According to PET-OMat-S (machine-learned potential), Fe1 Hf5 Sn2 Zr1 (Amm2, no. 38) has a v_t (polycrystal) of 2.265 km s⁻¹ and an elastic-constant Debye temperature T_D of 272.8 K. According to DFT (PBEsol), F3 Sn1 (Fm-3m, no. 225) has a unit cell dimension a of 8.692 angstrom. In experiments on it, a = 8.321 Å (γ, ordered ReO3 type, 497 K, neutron powder diffraction). At the HSE12+SOC level, the (100) surface of SrTiN2 (P4/nmm) (5.8 Å film) shows an ionization potential (IP) of 4.06 eV. At the r²SCAN+D3(BJ)-ATM level, a neutral Bi vacancy in Ti3Bi (C2) (32-atom cell) shows an electronic density of states near the Fermi level (within about 0.4 eV) of 1.029 states/eV per atom. At the r2SCAN meta-GGA level, the (100) face of Au5 Cu4 Ga2 (C2/m, no. 12) (thickness t = 8.5 Å) shows an electronic density of states near the Fermi level (within about 0.2 eV) of 0.266 states/eV per atom. According to DFT (PBEsol), a Na atom occupying a Zr lattice site (next to 4 Nb, 4 Zn and 6 Zr) in Nb1 Zn3 Zr4 (P4/mmm, no. 123) (doped with 6.25% sodium) has an electronic density of states near the Fermi level (within about 0.4 eV) of 0.873 states/eV per atom. At the DFT (PBEsol) level, Ge1 Si2 Ti2 V1 (Cmmm, no. 65) shows an electronic density of states near the Fermi level (within about 0.4 eV) of 0.673 states/eV per atom. At the r2SCAN meta-GGA level, the (100) face of Co2 Hf2 In1 (P4/mbm, no. 127) (thickness t = 7.1 Å) shows a calculated band gap E_g of 0.00 eV. According to DFT (PBEsol), Al2 Cu4 Ti3 (P-3m1, no. 164) has an electronic density of states near the Fermi level (within about 0.4 eV) of 0.613 states/eV per atom, a spin polarization near E_F of 13.09 % and a maximum site-projected spin moment of 0.504 Bohr magnetons. According to HSE06 hybrid DFT, a neutral S-on-Ge antisite defect in Cr1 Cu1 Ge1 S4 (C2/m, no. 12) (28-site supercell) has a calculated largest energy gap near the Fermi level of 0.954 eV, a calculated ε(lowest unoccupied) − ε(highest occupied) of 0.954 eV, a total spin moment m_s of the cell of 0.000 Bohr magnetons and a maximum site-projected spin moment of 2.861 Bohr magnetons. At the r2SCAN meta-GGA level, a neutral Al vacancy (site 1 of 2) in GaAl2BAs4 (R3m) (32-atom cell, from the pure elements) (remark: doubtful) shows a formation enthalpy of 3.68 eV. At the HSE06 hybrid DFT level, Au1 Co4 Ru4 (I4/mmm, no. 139) shows an electronic density of states near the Fermi level (within about 0.4 eV) of 0.691 states/eV per atom and an E_mix (ref. Ru4Au5 and Ru4Co5, both I4/mmm) of 535.0 meV per atom. At the r2SCAN meta-GGA level, a Zn atom occupying a Tl lattice site in Br1 Cl3 Pd1 Tl2 (Amm2, no. 38) (site fraction 1/8) shows a calculated largest energy gap near the Fermi level of 1.024 eV and a calculated ε(lowest unoccupied) − ε(highest occupied) of 0.000 eV. At the HSE06 hybrid DFT level, a Cl atom occupying a Se lattice site (3-fold site) in Ga2 Se3 (I41md, no. 109) (site fraction 1/24) (remark: doubtful: it includes the strain energy of another functional's geometry) shows a ΔE_sub of 1.61 eV. According to MACE-MPA-0 (machine-learned potential), a neutral Y-on-Ca antisite (next to 3 Ca, 12 Ni and 1 Y) in Ca3YNi8 (Cm) (36-atom cell, from the pure elements) has a formation enthalpy of -0.69 eV. According to r²SCAN+SOC, Au2 Sr1 Y1 Zn2 (P-3m1, no. 164) has a calculated band gap E_g of 0.00 eV. According to r2SCAN meta-GGA, Co1 Mo1 Ti2 (P4/mmm, no. 123) has a unit cell dimension a of 3.077 angstrom, a lattice parameter c of 6.136 angstrom, a ρ of 7.164 g/cm3, an average nearest-neighbour interatomic distance of 2.649 angstrom and an avg. distance from Co to its 8 NNs of 2.635 angstrom. According to r2SCAN meta-GGA, Al1 Lu1 Nb2 O8 (P1, no. 1) has a calculated largest energy gap near the Fermi level of 3.585 eV and a calculated ε(lowest unoccupied) − ε(highest occupied) of 3.585 eV. According to DFT (PBEsol), the (100) face of B2 Ru1 Ti2 (P4/mbm, no. 127) (thickness t = 11.6 Å) has a work function of 3.87 eV. At the DFT-LDA level, the (100) face of Al1 B1 N2 (P-4m2, no. 115) (thickness t = 4.2 Å) shows an ionization potential (IP) of 5.61 eV. At the HSE06 hybrid DFT level, a N atom occupying an As lattice site (site 7 of 8) in As4 B1 Ga1 In2 (Pm, no. 6) (site fraction 1/16) shows a ΔE_sub of 1.54 eV. At the r2SCAN meta-GGA level, a neutral Mg-on-P antisite defect in Mg1 P2 Pd5 Sr1 (P4/mmm, no. 123) (36-site supercell) shows an average nearest-neighbor outward relaxation at the defect site of 0.140 angstrom and a maximum change in position of a host atom of 0.187 angstrom. At the r2SCAN meta-GGA level, Ba3 Mg1 O1 (Pm-3m, no. 221) shows a Poisson's ratio ν_H in the Hill approximation of 0.314, a longitudinal sound velocity v_l (polycrystalline) of 3.225 km s⁻¹, a v_t (polycrystal) of 1.680 km s⁻¹ and an elastic-constant Debye temperature T_D of 171.0 K. According to DFT (PBEsol), a neutral interstitial O atom in C1 Ge5 Si4 Sn2 (R3, no. 146) (24-atom cell, μ_i = μ_i(pure element)) has a formation enthalpy of -2.94 eV.